Simulation summary

Calculations on a Cl atom (in Cl3Si; bonded to Si; one of 3 alike) of the adsorbed product of the step SiCl4 → SiCl3* + Cl* on adsorbate-free Al(111) (areal coverage of 0.91 per square nanometer) with RPBE ΔSCF on r2SCAN+rVV10 geometries (remark: not checked against measurements; the product may have lower forms) yield a Cl 2p3/2 binding energy shift relative to Cl bonded to Si in gas-phase SiCl4 (work function of the adsorbate-free surface added) of -3.40 eV.

With r2SCAN ΔSCF on r2SCAN+rVV10 geometries, we obtain for a Cl atom (in CH2AlCl; bonded to Al) of reacted AlMe2Cl (split into CH2AlCl (on C), CH3 (on C) and H (on C)) on clean diamond(100) in the symmetric-dimer (2×1) structure (areal coverage of 0.99 per square nanometer) (remark: not checked against measurements; other products may be lower) a Cl 2p3/2 core-electron binding-energy shift relative to molecular dimethylaluminium chloride in the gas phase, Cl bound to Al of -0.09 eV, an initial-state part of the Cl 2p3/2 shift (relative to Cl bonded to Al in gaseous AlMe2Cl) of 1.26 eV and a final-state (screening) part of the Cl 2p3/2 shift (relative to Cl bonded to Al in gaseous AlMe2Cl) of -1.35 eV.

With PBEsol ΔSCF on r2SCAN+rVV10 geometries, we obtain for a Cl atom (bonded to Si, and to Ta of the surface; Cl-Si 2.50 Å, Cl-surface Ta 2.52 Å; one of 3 alike) of intact adsorbed Si2Cl6 on bare cubic TaN(100), distorted (coverage 0.65 per nm²) (remark: not checked against measurements; the thin slab distorts; the surface is metastable, as it has a lower form; partly dissociated, with a bond stretched by over 18%; the slab is probably too thin, so it may be 0.4 eV off) a Cl 2p3/2 binding energy shift relative to Cl bonded to Si in gas-phase Si2Cl6 (work function of the adsorbate-free surface added) of -3.89 eV.

With HSE06 ΔSCF on r2SCAN+rVV10 geometries, we obtain for a Cl atom (in CH3Cl3Ta; bonded to Ta; accepting an H bond from O; one of 3 alike) of the adsorbed product of the step O-TaCl4* + AlMe3 → O-TaMeCl3* + AlMe2Cl (earlier: TaCl5 binds at O-H and loses Cl as HCl) on α-cristobalite SiO2(101) slab with single (Q3) silanols at a coverage of 4.9 nm⁻² (areal coverage of 0.61 per square nanometer) (remark: not checked against measurements; the product may have lower forms) an EB(Cl 2p3/2) minus mean EB of the 5 Cl bonded to Ta in gaseous TaCl5 of -1.00 eV.

With r2SCAN ΔSCF on r2SCAN+rVV10 geometries, we obtain for a Cl atom (bonded to Si of the surface; one of 2 alike) of reacted AlCl3 (split into AlCl (on N) and 2 × Cl (on Si)) on pristine (10-10) facet of β-phase Si3N4 (areal coverage of 0.76 per square nanometer) (remark: not checked against measurements; other products may be lower) a ΔBE(Cl 2p3/2) vs. Cl bonded to Al in AlCl3(g) of -0.96 eV, an initial-state contribution to the Cl 2p3/2 core-level shift relative to Cl bonded to Al in gas-phase AlCl3 of 0.28 eV and a screening contribution to the Cl 2p3/2 binding energy shift with respect to Cl bound to Al in gaseous AlCl3 of -1.24 eV.

Calculations on a Cl atom (in Cl3Hf; bonded to Hf; one of 3 alike) of reacted HfCl4 (split into Cl3HHfO (with OH from the slab, on O) and Cl (on Ge)) on Ge(100)-(2×1), with one OH and one H on each dimer, and every OH on the same side of the row (coverage 0.78 per nm²) with HSE06 ΔSCF on r2SCAN+rVV10 geometries (remark: not checked against measurements; other products may be lower) yield a ΔBE(Cl 2p3/2) vs. Cl bonded to Hf in HfCl4(g) of -2.46 eV.

Calculations on a Cl atom (in AlCl2; bonded to Al, and to 3 Co of the surface) of the adsorbed product of the step AlCl3 → AlCl2* + Cl* on adsorbate-free Co(0001) (areal coverage of 1.19 per square nanometer) with r2SCAN ΔSCF on r2SCAN+rVV10 geometries (remark: not checked against measurements; the product may have lower forms) yield a Cl 2p3/2 binding energy shift relative to Cl bonded to Al in gas-phase AlCl3 (work function of the adsorbate-free surface added) of -2.32 eV, a Cl 2p3/2 BE shift, initial-state part (adsorbate-free surface WF added, reference: Cl bonded to Al in gas-phase AlCl3) of 1.01 eV and a Cl 2p3/2 BE shift due to final-state effects, referenced to Cl bound to Al in AlCl3 vapor (WF of the adsorbate-free surface added to the BE) of -3.33 eV.

Calculations on a Cl atom (bonded to Si, and to Ti of the surface; one of 2 alike) of intact adsorbed SiHCl3 on bare anatase TiO2(101) (coverage 0.86 per nm²) with r2SCAN ΔSCF on r2SCAN+rVV10 geometries (remark: not checked against measurements; at best metastable, as a reacted form is lower) yield a ΔBE(Cl 2p3/2) vs. Cl bonded to Si in SiHCl3(g) of -0.59 eV, an initial-state contribution to the Cl 2p3/2 core-level shift relative to Cl bonded to Si in gas-phase SiHCl3 of 0.76 eV and a screening contribution to the Cl 2p3/2 binding energy shift with respect to Cl bound to Si in gaseous SiHCl3 of -1.35 eV.